Calculated properties

According to GGA-PBEsol, NbRhPtCu (space group I-4m2) has an elastic Debye temperature of 378.6 K.
At the GGA-PBEsol level, monoclinic AgCuAl$_2$S$_2$Te$_2$ (space group C2, monoclinic) shows an elastic Debye temperature of 250.8 K.
According to SevenNet-0 (machine-learned potential), orthorhombic Ca$_2$SnSe$_4$ (space group Pbam, orthorhombic) has an elastic Debye temperature of 202.1 K.
According to r²SCAN, MgZrGa2 (space group P4/mmm) has an elastic Debye temperature of 416.4 K.
At the GGA-PBEsol level, orthorhombic Sc$_2$AlP (space group Cmcm, orthorhombic) shows an elastic Debye temperature of 485.1 K.
According to GGA-PBEsol, LaScTa₂O₈ (space group C2, monoclinic) has an elastic Debye temperature of 293.2 K.
According to LDA, NbPd2Al (space group P4/mmm) has an elastic Debye temperature of 408.0 K.
At the PET-MAD-S 1.6 (machine-learned potential) level, monoclinic BaRaPdO$_3$ (space group C2/c, monoclinic) shows an elastic Debye temperature of 294.6 K.
At the GGA-PBEsol level, rhombohedral Ca$_2$LaTaO$_6$ (space group R$\bar{3}$, rhombohedral) shows an elastic Debye temperature of 452.5 K.
At the GGA-PBEsol level, orthorhombic K$_2$PtS$_2$ (space group Cmc2$_1$, orthorhombic) shows an elastic Debye temperature of 213.4 K.
According to GGA-PBEsol, tetragonal Na$_2$Mg$_2$SbBi (space group P4mm, tetragonal) has an elastic Debye temperature of 206.7 K.
At the GGA-PBEsol level, tetragonal TiMoN (space group P4/mmm, tetragonal) shows an elastic Debye temperature of 547.7 K.